Calculated properties

formula  symmetry  system  functional  result
FePd2Pt2  I4/mmm  -  DFT (r2SCAN)  average energy of a set of vacancies 1.36 eV
Hf$_8$As$_{16}$H  Pm, No. 6  without spin polarization  DFT (r2SCAN)  enthalpy of formation -0.76 eV per atom
GaAlSb$_2$  I$\bar{4}$2d, No. 122  -  hybrid DFT (HSE06)  calculated minimum direct energy gap 1.57 eV; calculated E$_{gap}$ with SO coupling 1.19 eV
FeCo$_4$Ga$_5$  R$\bar{3}$m, No. 166  -  DFT (r2SCAN)  density ρ 8.99 g/cc; energy above the convex hull of competing phases 89 meV atom⁻¹; cohesive energy 3.91 eV per atom; electronic DOS g(E$_F$) 0.31 per eV per atom